Within r²SCAN+U, KCu3P3O8F6 in C2/c is found to have a NN P–O separation of 1.48 Å, a NN P–F separation of 1.56 Å, a NN Cu–F separation of 1.87 Å, a NN Cu–O separation of 1.93 Å and a NN K–O separation of 2.69 Å. Within r²SCAN+U, Sr2YAgCu2O7 in Ima2 is found to have a formation energy of -2.0 eV/atom.